Computed values

LaNiZn (space group P-62m), (10-10) surface, 6.2 Å film | r2SCAN+rVV10 | near-Fermi-level density of states (DOS, window half-width ≈ 0.2 eV) 0.858 states/eV per atom
NbTiSi4 (space group No. 38), (010) face, d_slab = 7.0 Å | PBE | near-Fermi-level density of states (DOS, window half-width ≈ 0.2 eV) 0.511 states/eV per atom
rutile-type iridium oxide, (001) face, d_slab = 7.9 Å | PBE | near-Fermi-level density of states (DOS, window half-width ≈ 0.2 eV) 0.852 states/eV per atom
Mn2SbPSe6 (space group No. 146) | rVV10 | near-Fermi-level density of states (DOS, window half-width ≈ 0.2 eV) 0.368 states/eV per atom | spin polarization around the Fermi energy 84.76 % | maximum spin magnetic moment on a single atom 3.758 μB
CaF2-type nickel disilicide | optB88-vdW | near-Fermi-level density of states (DOS, window half-width ≈ 0.2 eV) 0.292 states/eV per atom | ⟨v_F⟩ 6.925 10⁵ m/s
manganese aluminum boride MAB phase, (100) face, d_slab = 7.2 Å | PBE | near-Fermi-level density of states (DOS, window half-width ≈ 0.2 eV) 0.557 states/eV per atom | spin polarization around the Fermi energy 9.10 % | maximum spin magnetic moment on a single atom 2.468 μB
L11 CuNi (space group No. 166), (11-20) face, d_slab = 5.0 Å | PBE | near-Fermi-level density of states (DOS, window half-width ≈ 0.2 eV) 1.294 states/eV per atom | spin polarization around the Fermi energy -67.17 % | maximum spin magnetic moment on a single atom 0.558 μB
ordered Ta0.25Nb0.75 (space group No. 225) | PBEsol | near-Fermi-level density of states (DOS, window half-width ≈ 0.2 eV) 1.454 states/eV per atom | ⟨v_F⟩ 5.384 10⁵ m/s
WNbGe2Si2 (space group No. 8) | PBE | near-Fermi-level density of states (DOS, window half-width ≈ 0.2 eV) 0.272 states/eV per atom
rock-salt InN (space group Fm-3m), (001) surface, 4.7 Å film | PBEsol | near-Fermi-level density of states (DOS, window half-width ≈ 0.2 eV) 0.105 states/eV per atom
PdPtGeSi (space group No. 31), (100) face, d_slab = 7.1 Å | PBE | near-Fermi-level density of states (DOS, window half-width ≈ 0.2 eV) 0.388 states/eV per atom
CoWHf (space group No. 69), (110) face, d_slab = 6.4 Å | BLYP | near-Fermi-level density of states (DOS, window half-width ≈ 0.2 eV) 1.073 states/eV per atom
Cu2AuTi (space group No. 123) | PBEsol | near-Fermi-level density of states (DOS, window half-width ≈ 0.2 eV) 0.806 states/eV per atom | ⟨v_F⟩ 2.574 10⁵ m/s | spin polarization around the Fermi energy 23.78 % | elastic stiffness c11 162.5 GPa | elastic stiffness c12 167.5 GPa | elastic stiffness c13 139.3 GPa
δ-tungsten mononitride (space group No. 187) | PBE | near-Fermi-level density of states (DOS, window half-width ≈ 0.2 eV) 0.517 states/eV per atom | ⟨v_F⟩ 7.041 10⁵ m/s
BiAu3 (space group No. 59) | RPBE | near-Fermi-level density of states (DOS, window half-width ≈ 0.2 eV) 0.435 states/eV per atom
orthorhombic nickel germanide, (100) face, d_slab = 5.4 Å | PBE | near-Fermi-level density of states (DOS, window half-width ≈ 0.2 eV) 0.646 states/eV per atom
Cu2Pt (space group No. 71) | r2SCAN | near-Fermi-level density of states (DOS, window half-width ≈ 0.2 eV) 0.381 states/eV per atom | ⟨v_F⟩ 6.904 10⁵ m/s
ordered WSi1.5Ge0.5 (space group No. 38), (010) face, d_slab = 4.6 Å | PW91 (remark: doubtful) | near-Fermi-level density of states (DOS, window half-width ≈ 0.2 eV) 0.764 states/eV per atom
MoCoNiSi3 (space group R3m), (11-20) surface, 3.8 Å film | PBEsol | near-Fermi-level density of states (DOS, window half-width ≈ 0.2 eV) 0.989 states/eV per atom
PdNb2O3S3 (space group Cm) | PBE+D3(BJ) | near-Fermi-level density of states (DOS, window half-width ≈ 0.2 eV) 0.131 states/eV per atom
Co, (111) film, about 8 Å thick, with Ru for the outermost Co | LDA | near-Fermi-level density of states (DOS, window half-width ≈ 0.2 eV) 1.689 states/eV per atom | spin polarization around the Fermi energy -9.49 % | maximum spin magnetic moment on a single atom 1.134 μB
rutile vanadium dioxide, (001) face, d_slab = 7.1 Å | PBE | near-Fermi-level density of states (DOS, window half-width ≈ 0.2 eV) 0.453 states/eV per atom | spin polarization around the Fermi energy 95.16 % | maximum spin magnetic moment on a single atom 0.741 μB
rock salt manganese(II) oxide (space group No. 225) | LDA (remark: not the ground state) | near-Fermi-level density of states (DOS, window half-width ≈ 0.2 eV) 0.510 states/eV per atom | ⟨v_F⟩ 4.679 10⁵ m/s | spin polarization around the Fermi energy 30.04 % | maximum spin magnetic moment on a single atom 4.322 μB [lab value: ordered moment = 5 μB (for Mn, neutron diffraction)]
ordered Hf0.5Ti0.5Si2 (space group No. 22) | rev-vdW-DF2 | near-Fermi-level density of states (DOS, window half-width ≈ 0.2 eV) 0.346 states/eV per atom